First-principles data

DFT-r2SCAN run on strontium iridium silver carbide Sr2IrAgC in #123 finished: resistivity times mean free path along worst axis = 68.8 ×10⁻¹⁶ Ω m²